- gaseous InF2, name: indium difluoride: binary-encounter-Bethe (BEB) theory on Hartree-Fock orbitals with an ωB97M-V threshold (remark: not checked against measurements) total ionization cross section at an incident electron energy of 12 eV 0.129 Å², total ionization cross section at an incident electron energy of 15 eV 0.319 Å², total ionization cross section at an incident electron energy of 20 eV 1.14 Å², total ionization cross section at an incident electron energy of 30 eV 2.63 Å², total ionization cross section at an incident electron energy of 50 eV 4.44 Å², total ionization cross section at an incident electron energy of 70 eV 5.21 Å²
- the gas-phase reaction NiHF → Ni + HF: PBE0-D3(BJ) (remark: not checked against measurements; a ground state's spin is unsure) ΔH_298K for the reaction 124.0 kJ/mol, molar reaction entropy Δ_rS_m at 298 K and 1 bar 94 J/(mol K)